GeSi3C3Sn (Pm), As substituting for Sn, 1 in 4; PBEsol; density of electronic states g(E) within roughly 0.4 eV on either side of the Fermi level 0.095 states/eV per atom
Co-Pt-Ni compound CoPt3Ni4 (Cm, monoclinic), aluminum-on-platinum substitution (AlPt) (site 3 of 3), 1 in 12; HSE06; density of electronic states g(E) within roughly 0.4 eV on either side of the Fermi level 0.293 states/eV per atom; spin polarization near the Fermi level -25.72 %; total spin moment per cell 26.28 μB; largest local magnetic moment (spin contribution) 2.308 μB
CaYPd4In2 (P-6m2), Sc substituting for Ca, 1 in 4; HSE06; density of electronic states g(E) within roughly 0.4 eV on either side of the Fermi level 0.437 states/eV per atom
CrIr3 (Pm-3m); r2SCAN; density of electronic states g(E) within roughly 0.4 eV on either side of the Fermi level 0.701 states/eV per atom; spin polarization near the Fermi level 34.98 %; VRH shear modulus G 218.0 GPa; modulus of elasticity (Hill average) 530.9 GPa; elastic tensor component C11 532.7 GPa; elastic tensor component C12 203.8 GPa
Mg7CdRh4 (Imma), far pair; LDA; density of electronic states g(E) within roughly 0.4 eV on either side of the Fermi level 0.410 states/eV per atom
Mn2CoPtNi2Al2 (P-4m2), Cd substituting for Mn, 1 in 8; r2SCAN (remark: doubtful: it relaxed to a cell whose proportions differ from the given one's by over 8%); density of electronic states g(E) within roughly 0.4 eV on either side of the Fermi level 0.332 states/eV per atom; spin polarization near the Fermi level 2.54 %; total spin moment per cell 36.54 μB; largest local magnetic moment (spin contribution) 3.732 μB
Al2In2N3Sb (Pm, monoclinic); PBEsol; density of electronic states g(E) within roughly 0.4 eV on either side of the Fermi level 0.155 states/eV per atom
manganese iron silicide (MnFeSi) (P-62m, hexagonal), aluminum-on-iron substitution (AlFe), 16.7% Al; PBEsol; density of electronic states g(E) within roughly 0.4 eV on either side of the Fermi level 0.636 states/eV per atom; spin polarization near the Fermi level -10.04 %; total spin moment per cell 23.57 μB; largest local magnetic moment (spin contribution) 2.714 μB
cobalt nickel silicide (Co6NiSi7) (C2/m, monoclinic), neutral vacancy on the cobalt sublattice (VCo) (site 1 of 3), 28-atom cell; PBEsol; density of electronic states g(E) within roughly 0.4 eV on either side of the Fermi level 0.628 states/eV per atom; spin polarization near the Fermi level -16.93 %; total spin moment per cell 3.045 μB; largest local magnetic moment (spin contribution) 0.524 μB
Ni3RuGeSi3 (R3, rhombohedral); LDA; density of electronic states g(E) within roughly 0.4 eV on either side of the Fermi level 0.340 states/eV per atom
Sr2MgIn2 (P4/mbm); r2SCAN+D3(BJ)+SOC; density of electronic states g(E) within roughly 0.4 eV on either side of the Fermi level 0.744 states/eV per atom
hafnium zirconium nitride (Hf5ZrN5) (C2/m, monoclinic), neutral vacancy on the nitrogen sublattice (VN) (site 1 of 3), 33-atom cell; PBEsol; density of electronic states g(E) within roughly 0.4 eV on either side of the Fermi level 0.375 states/eV per atom
ruthenium cobalt silicide (RuCo3Si4) (P4/mmm, tetragonal), neutral vacancy on the cobalt sublattice (VCo) (site 1 of 2), 32-atom cell; PBEsol; density of electronic states g(E) within roughly 0.4 eV on either side of the Fermi level 0.636 states/eV per atom; spin polarization near the Fermi level -0.83 %; total spin moment per cell 0.642 μB; largest local magnetic moment (spin contribution) 0.126 μB
GeSi7 (R-3m, rhombohedral), under +0.8% of biaxial strain in the (0001) plane ({111} on the underlying cubic axes); AM05; density of electronic states g(E) within roughly 0.4 eV on either side of the Fermi level 0.483 states/eV per atom
CuAuGe4P4 (P2/c, monoclinic); GAM; density of electronic states g(E) within roughly 0.4 eV on either side of the Fermi level 0.322 states/eV per atom
B2 RuV (Pm-3m, cubic), hafnium-on-ruthenium substitution (Hf_Ru), 12.5% Hf; WC; density of electronic states g(E) within roughly 0.4 eV on either side of the Fermi level 1.336 states/eV per atom
lanthanum copper oxide (La2CuO4) (Cmce, orthorhombic), iridium-on-copper substitution (IrCu), 1 in 4; HSE12s; density of electronic states g(E) within roughly 0.4 eV on either side of the Fermi level 0.014 states/eV per atom
Pd-Au-Ag-Cu compound PdAuAgCu (P4mm, tetragonal), zinc-on-gold substitution (ZnAu), 1 in 8; HSE06; density of electronic states g(E) within roughly 0.4 eV on either side of the Fermi level 0.216 states/eV per atom
CaAu2Al (P63/mmc), Ni substituting for Au, 6.25% Ni; LDA; density of electronic states g(E) within roughly 0.4 eV on either side of the Fermi level 0.420 states/eV per atom
W-Fe-Zn compound WFe4Zn (F-43m, cubic), manganese-on-iron substitution (MnFe), 1 in 16; PBEsol; density of electronic states g(E) within roughly 0.4 eV on either side of the Fermi level 0.978 states/eV per atom; spin polarization near the Fermi level -10.21 %; total spin moment per cell 20.87 μB; largest local magnetic moment (spin contribution) 1.557 μB
Mn2Sc2CSi2 (I4/mmm, tetragonal), niobium-on-scandium substitution (NbSc), 1 in 10; r2SCAN+rVV10; density of electronic states g(E) within roughly 0.4 eV on either side of the Fermi level 0.621 states/eV per atom; spin polarization near the Fermi level 2.33 %; total spin moment per cell 12.06 μB; largest local magnetic moment (spin contribution) 2.222 μB
yttrium platinum palladium boride (Y2Pt2Pd4B) (I4/mmm, tetragonal); r2SCAN; density of electronic states g(E) within roughly 0.4 eV on either side of the Fermi level 0.338 states/eV per atom
Ca-In compound CaIn2 (P63/mmc, hexagonal), silver-on-indium substitution (AgIn), 4.17% Ag; r2SCAN; density of electronic states g(E) within roughly 0.4 eV on either side of the Fermi level 0.195 states/eV per atom
Mg-Ir-Al compound Mg2Ir2Al (Immm, orthorhombic); r2SCAN-L; density of electronic states g(E) within roughly 0.4 eV on either side of the Fermi level 0.391 states/eV per atom